We ran r2SCAN on Ba2CrN3 in P-1 (at 600 K) and found that its lattice thermal conductivity (a) is 1.3 W/(m K), its lattice thermal conductivity (b) is 1.6 W/(m K) and its lattice thermal conductivity (c) is 1.7 W/(m K). We ran r2SCAN on BaTm2ZnO5 (barium thulium zinc oxide) in Pnma (T = 300 K) and found that its median free path (heat carriers) is 48 nm, its median speed (heat carriers) is 2.8 km/s and its median lifetime (heat carriers) is 16 ps. When TiOF2 in C2221 (T = 300 K) is calculated with r2SCAN+rVV10, the median speed (heat carriers along the best direction) is 2.8 km/s and the median lifetime (heat carriers along the best direction) is 4.9 ps. When Y4AgBiS8 (yttrium silver bismuth sulfide) in R3m is calculated with r2SCAN and r2SCAN+rVV10, the electronic permittivity is 5.98, the ionic permittivity is 7.39, the refractive index is 2.45, the birefringence is 0.061, the reflectance below the gap is 0.176 and the electronic polarisability is 54.2 Å³ per formula unit.